Simulation summary

Task: estimate the r²SCAN result for F on N's site with added H near the interface of Al2O3 on GaN(0001) (0.4 Å into the GaN from interface 1, the Ga face, (0001), of GaN against Al2O3) (remark: one site in one model; one charge is only metastable; includes a wider rearrangement of the stack; the same calculation in HSE06 missed its lab check).
Answer: transition level above valence band of GaN (+1/0) 2.86 eV and transition level above valence band of GaN (+1/-1) 2.42 eV

Task: estimate the r²SCAN result for an N vacancy near the interface of SiO2 on the polar faces of GaN (5.9 Å into the GaN from interface 2, the N face, (000-1), of GaN against SiO2, at a site bonded to 4 Ga) (remark: one site in one model; one charge is only metastable; the same calculation in HSE06 missed its lab check).
Answer: transition level above valence band of GaN (+2/+1) -0.06 eV and transition level above valence band of GaN (0/-1) 2.44 eV

Q: What does HSE give for the Si_Ga defect near the interface of Si3N4 with the polar faces of GaN (Ga-face GaN(0001)/Si3N4, interface no. 1, 0.8 Å on the GaN side) (remark: one site in one model; one charge is only metastable; this method missed its lab check)?
A: The transition level above valence band of GaN (+1/0) is 3.62 eV and the transition level above valence band of GaN (0/-1) is 3.77 eV.